1. HCl + Sn(OH)₃(OSnF₂(OH)) → SnF₂Cl(OH) + Sn(OH)₄ (in water), 1 M undissociated species in pure water, implicit solvent only: LC-ωPBE-D3(BJ)/SMD//B3LYP-D4 (remark: checked against only a few measurements) free-energy change ΔG from reactants to products at 25 °C -56.6 kJ/mol
2. the aqueous reaction HCl + Sn(OH)3(OSnF3) → SnF3Cl + Sn(OH)4, undissociated molecules at 1 mol/L in pure water, no explicit solvent: ωB97M-V/C-PCM//B3LYP-D4 (remark: checked against only a few measurements) free-energy change ΔG from reactants to products at 25 °C -47.5 kJ/mol
3. aqueous reaction HF + [SiF3(OAl(OH)3)]⁻ → SiF4 + [Al(OH)4]⁻, 1 M undissociated species in pure water, implicit solvent only: r²SCAN-D4/SMD//B3LYP-D4 (remark: checked against only a few measurements; the continuum hydrates HF too weakly; continuum solvation is poor at so high a charge) free-energy change ΔG from reactants to products at 25 °C 26.6 kJ/mol
4. reaction HCl + Si(OH)₃(OGeF₃) → Si(OH)₄ + GeF₃Cl in aqueous solution, 1 M undissociated species in pure water, implicit solvent only: r²SCAN-D4/SMD//B3LYP-D4 (remark: checked against only a few measurements) free-energy change ΔG from reactants to products at 25 °C -20.8 kJ/mol
5. reaction Si(OH)₃(OCH₃) + H₃PO₄ → CH₃OH + Si(OH)₃(OP(O)(OH)₂) in water, 1 M undissociated species in pure water, implicit solvent only: ωB97M-V/C-PCM//B3LYP-D4 (remark: checked against only a few measurements) free-energy change ΔG from reactants to products at 25 °C -3.7 kJ/mol
6. the aqueous reaction H3PO4 + Sn(OH)3(OSnF2(OH)) → SnF2(OH)(OP(O)(OH)2) + Sn(OH)4, undissociated molecules at 1 mol/L in pure water, no explicit solvent: LC-ωPBE-D3(BJ)/SMD//B3LYP-D4 (remark: checked against only a few measurements) free-energy change ΔG from reactants to products at 25 °C -9.2 kJ/mol
7. aqueous reaction Si(CH3)2(OSiH3)(C(CH3)3) + H3PO4 → Si(CH3)2(C(CH3)3)(OP(O)(OH)2) + SiH3(OH), 1 M undissociated species in pure water, implicit solvent only: LC-ωPBE-D3(BJ)/SMD//B3LYP-D4 (remark: checked against only a few measurements) free-energy change ΔG from reactants to products at 25 °C -3.5 kJ/mol
8. the aqueous reaction HF + Sc(OH)2(NHScCl2(H2O))(H2O) → Sc(OH)2(NH2)(H2O) + ScFCl2(H2O), undissociated molecules at 1 mol/L in pure water, no explicit solvent: ωB97M-V/C-PCM//B3LYP-D4 (remark: checked against only a few measurements) free-energy change ΔG from reactants to products at 25 °C -93.3 kJ/mol